crystal & case & method & remark & result \\
\hline
H interstitial defect near the Al$_2$O$_3$–Al$_{0.25}$Ga$_{0.75}$N(0001) interface & 5.0 Å into the Al0.25Ga0.75N from interface 2, the N face, (000-1), of Al0.25Ga0.75N against Al2O3, bonded to 1 N at charge +1, bonded to 1 Al + 2 Ga at charge -1 & hybrid DFT (HSE06) & one site in one model; this method missed its lab check & ε(+1/-1) − E$_{VBM}$, Al$_{0.25}$Ga$_{0.75}$N 2.99 eV; distance below the Al$_{0.25}$Ga$_{0.75}$N CBM of the Fermi level at which charge states +1 and -1 have equal formation energy 0.73 eV; E(+1/-1) − E$_V$, with E$_V$ of amorphous Al$_2$O$_3$ 4.03 eV; energy from the +1/-1 transition level up to the amorphous Al$_2$O$_3$ CBM 1.41 eV \\
am-InGaZnO$_4$ & O atom (bonded to 1 In, 1 Ga and 2 Zn; 3.60 Å from the defect) at an O vacancy (charge +2; the missing O was bonded to 1 In, 1 Ga and 2 Zn; nearest metals Zn at 2.2 Å, Zn at 2.4 Å, Ga at 2.5 Å, In at 2.6 Å and Ga at 3.5 Å) & DFT (r2SCAN) & not checked against measurements; a learned potential made the glass; without the cell's charged background, about 0.2 eV higher per unit of positive charge; with the core hole its sign may differ & initial-state O 1s core-level binding energy shift relative to the O average in the defect-free film 0.30 eV; initial-state ΔBE(O 1s) vs. the same atom without the defect 0.07 eV \\